Calculated properties

With RPBE//rev-vdW-DF2, we obtain for the CH₂CH(CH₂)OH adsorbate on Ir(111) (remark: the same calculation in rev-vdW-DF2 missed its lab check) a formation energy (gas-phase references: CH₄, H₂O, H₂) of 3.47 eV.

Calculations on interstitial F in a non-crystalline In-Ga-Zn mixed oxide (In:Ga:Zn = 2:3:1 by moles of metal) (fluoride site at q = -1, bond lengths F–Ga 1.91 Å, F–Zn 2.02 and 2.05 Å, Fermi level at the CBM, relative to ½F₂) with HSE06 (relaxed in HSE06) (remark: a learned potential made the glass; not checked against measurements; one site in one model; the glass itself moved as HSE06 relaxed it) yield a formation energy of the defect in the -1 charge state of -3.38 eV.

With HSE06, we obtain for interstitial O in a non-crystalline In-Ga-Zn mixed oxide (In:Ga:Zn = 10:1:1 by moles of metal) (mean over 5 sites with 3 In around the defect's anion, Fermi level at the conduction band minimum, against ½O2) (remark: a learned potential made the glass; not checked against measurements, and a related check on crystals missed) a formation energy of the defect in the -2 charge state of 0.09 eV.

With RPBE//rev-vdW-DF2, we obtain for SiHBr adspecies on the Si termination of tetragonal MoSi₂(112) (remark: the same calculation in rev-vdW-DF2 missed its lab check) a formation energy (gas-phase references: SiH₄, HBr, H₂) of -0.94 eV.

With DD-PBE0, we obtain for V_O defect in amorphous In-Zn oxide, In/Zn = 1/5 (mean over sites, EF = E_CBM, vs. ½O₂) (remark: a learned potential made the glass; not checked against measurements) a formation energy of the defect in the +2 charge state of 3.37 eV.

Calculations on CHC on CO/Rh(111) at a precoverage of 6.0 CO/nm² (surface cell area 1.01 nm²) with RPBE//rev-vdW-DF2 (remark: the same calculation in rev-vdW-DF2 missed its lab check on clean surfaces) yield an E_f (vs. CH₄(g), H₂(g)) of 3.41 eV and an E_ads − E_ads(clean surface), positive if weaker of 0.21 eV.

Calculations on MoCp(CO) adsorbed on Mo(111) with optB88-vdW//rev-vdW-DF2 (remark: the same calculation in rev-vdW-DF2 missed its lab check) yield a formation energy taking Mo(s), CH₄(g), H₂O(g) and H₂(g) as the reference states of 4.57 eV.

With rev-vdW-DF2, we obtain for adsorbed SiCl₂OC(CH₃)(CHC(CH₃)(O)) on CoSi₂(111) with Si termination (remark: this method missed its lab check) a formation energy referenced to gas-phase CH₄, H₂O, SiH₄, HCl and H₂ of 1.35 eV.

Calculations on the chlorine-on-oxygen substitutional defect in amorphous indium-gallium-zinc oxide (In:Ga:Zn molar ratio of 1:1:4) (mean over sites, EF = E_CBM, vs. ½Cl₂ and ½O₂) with HSE06 (relaxed in HSE06) (remark: a learned potential made the glass; not checked against measurements; some of its traps are shallow in r2SCAN, and may ionise in a larger cell) yield a formation energy of the defect in the -1 charge state of 2.77 eV.

With r2SCAN+rVV10//rev-vdW-DF2, we obtain for CNH adsorbed on N/Ti-terminated TiN(100) (remark: the same calculation in rev-vdW-DF2 missed its lab check) a formation energy (gas-phase references: CH₄, NH₃, H₂) of 2.98 eV.

With DD-PBE0, we obtain for an interstitial O₂ molecule in amorphous In-Ga-Zn oxide (In:Ga:Zn = 3:2:1) (site adjoining a void, optimized at q = 0 to O₂ of spin multiplicity 3, one O with a 2.63 Å bond to In, the other with no M–O bond, εF at the CBM, chemical potential from O₂ gas) (remark: a learned potential made the glass; not checked against measurements, and a related check on crystals missed; without dispersion; one site in one model) a formation energy of the defect in the 0 charge state of 0.99 eV, a formation energy of the defect in the -1 charge state of -0.40 eV and a formation energy of the defect in the -2 charge state of -0.91 eV.

Calculations on Nb(cyclo[CCHCHCHCH])(CO)4 adsorbed on Si-terminated NbSi2(10-12) with r2SCAN+rVV10//rev-vdW-DF2 (remark: the same calculation in rev-vdW-DF2 missed its lab check; the surface itself rearranges; some starts fell apart, so it may be short-lived) yield a formation energy taking Nb(s), CH₄(g), H₂O(g) and H₂(g) as the reference states of 13.20 eV.

With HISS, we obtain for one F atom replacing one O atom in a-InGaZnO₄ cooled at a rate of 3 K ps⁻¹ (for EF at the conduction band minimum and ½F₂ and ½O₂ reservoirs, at the oxygen site formerly bound to indium at 2.06, 2.09 and 2.10 Å) (remark: a learned potential made the glass; not checked against measurements; one site in one model) a formation energy of the defect in the +1 charge state of -0.56 eV and a formation energy of the defect in the -1 charge state of -0.46 eV.

With optB88-vdW//rev-vdW-DF2, we obtain for CH on the Al/Ni-terminated (110) surface of NiAl (remark: the same calculation in rev-vdW-DF2 missed its lab check) an E_f (vs. CH₄(g), H₂(g)) of 1.44 eV.

With HSE06, we obtain for an O vacancy near the interface of amorphous Al2O3 on amorphous InGaZn4O7 (5.2 Å into the amorphous Al2O3 from interface 1, at a site bonded to 3 Al, Fermi level at the VBM of amorphous InGaZn4O7, against O2 molecules) (remark: one site in one model; a nearby site is lower; a lower state of another sort isn't counted; includes a wider rearrangement of the stack; not converged with the cell's size; a lower structure may be missing; not checked against measurements) a formation energy, charge state +2 of -1.35 eV.

With r2SCAN+rVV10//rev-vdW-DF2, we obtain for Hf(N(CH3)2)Cp adsorbed on Hf/N-terminated HfN(100) (remark: the same calculation in rev-vdW-DF2 missed its lab check; the program warned about an electronic state) a formation energy taking Hf(s), CH₄(g), NH₃(g) and H₂(g) as the reference states of 5.15 eV.